Simulation summary

1. Bi3SbS6 (space group P21/m): r2SCAN+rVV10 incompressibility 35 GPa
2. TbMn4Si2 (space group Cmmm): r²SCAN incompressibility 97 GPa
3. PbSnS3 (space group Pnma): r2SCAN+rVV10 incompressibility 37 GPa
4. CaZrGe2O7 (space group C2/c): r²SCAN incompressibility 125 GPa
5. Sc2TiO5 (space group Cmcm): r²SCAN incompressibility 176 GPa
6. Sc8CN3 (space group R-3m): r²SCAN incompressibility 102 GPa
7. Y6GaTe3S2 (space group C2/m): r2SCAN+rVV10 incompressibility 73 GPa
8. Cu2SrSb2 (space group C2/m): r²SCAN incompressibility 64 GPa
9. Sc4Sb3Se (space group R-3m): r²SCAN incompressibility 73 GPa
10. La8Ge3Te4S (space group R-3m): r2SCAN+rVV10 incompressibility 61 GPa
11. corundum-type rhodium(III) oxide: r²SCAN incompressibility 251 GPa
12. Ag2ZnAl (space group Pmm2): r²SCAN incompressibility 101 GPa
13. LaVGe3 (space group P63/mmc): r2SCAN+rVV10 incompressibility 94 GPa
14. BaEr2CoO5 (space group Immm): r2SCAN+U incompressibility 149 GPa
15. Sc5Te3 (space group P63/mcm): r²SCAN incompressibility 74 GPa
16. MnPrCsTe3 (space group Cmcm): r2SCAN+rVV10 incompressibility 20 GPa